Task: estimate the r²SCAN result for Ti5N6 (P3).
Answer: volumetric mass density 4.80 g/cm^3, signed distance to the hull of all other phases (positive above) 46 meV/atom, crystal binding energy relative to isolated atoms 6.50 eV per atom and DOS at EF 0.25 per eV per atom

Task: estimate the r²SCAN result for Pt4Cu5 (I4/mmm).
Answer: volumetric mass density 15.29 g/cm^3, signed distance to the hull of all other phases (positive above) 40 meV/atom, crystal binding energy relative to isolated atoms 4.83 eV per atom and DOS at EF 0.66 per eV per atom